According to r²SCAN+D3(BJ), SrIn$_{2}$Se$_{4}$ (space group I422, tetragonal) (using the CaIn$_{2}$Se$_{4}$ cell parameters) has a static permittivity of 11.5. At the vdW-DF3-opt2 level, ScZrRuCu (space group P4mm) (remark: doubtful) shows a mean Fermi velocity of 3.655 10⁵ m/s.